First-principles data

Crystal & Space group & Case & Functional & Result \\
\hline
Bi3Re3O11 & Pn-3 & - & DFT (r2SCAN) & bulk modulus 157 GPa \\
(01-15) rhombohedral ordered Cs$_{0.5}$Na$_{0.5}$GdS$_2$ surface & No. 166 & - & r2SCAN+rVV10 & E$_{surf}$ 0.65 J m⁻² \\
rhombohedral In$_3$Au$_2$Cs & No. 166 & - & DFT (r2SCAN) & G 14 GPa; elastic modulus (E) 37 GPa \\
tetragonal yttrium vanadate & No. 141 & - & r2SCAN+rVV10 & magnetic moment per atom 0.00 μB/atom \\
Ca9Zr5Sn4N18 & C2/m & - & r2SCAN+rVV10 & formation energy from the elements -1.29 eV atom⁻¹ \\
cubic TiScN$_2$ & No. 227 & - & r2SCAN, from the optical spectrum & Drude plasma energy ħω_p 5.04 eV \\
orthorhombic Cd$_{17}$Ge$_2$Te$_{17}$ & No. 25 & gap: HSE06, wavelength: 589, thickness: 500 & an independent-particle absorption spectrum (r2SCAN+rVV10, shifted to HSE06's gap) & calculated energy of the absorption threshold above the fundamental gap 0.18 eV; n at 589 nm 3.17; birefringence Δn at 589 nm 0.206 \\
As1 Br2 Y2 & R-3m & - & DFT (LDA) & G 19 GPa; elastic modulus (E) 48 GPa \\